Computed values

interstitial O in amorphous InGaZnO4 (cooled at 270 K/ps), at a site where it rests at charge 0 as a peroxide ion, with O bonded to Ga at 1.95 Å, Zn at 2.02 Å, and O bonded to Zn at 1.95 Å, In at 2.15 Å, Fermi level at the conduction band minimum, against ½O2; DD-PBE0 (remark: a learned potential made the glass; not checked against measurements, and a related check on crystals missed; a single hole may be bound too weakly; one site in one model); formation energy in charge state -1: -0.39 eV